[r²SCAN] ZnAu2Zr3 [P4/mmm]: N(EF) with SOC = 0.67 per eV per atom
[r²SCAN] Zn2Rh6B [Fm-3m]: enthalpy of formation = -0.25 eV atom⁻¹